Computed values

Compound	Symmetry	Theory	Volume [Å³/atom]
TbTlSe2	R-3m	DFT (r2SCAN)	29.4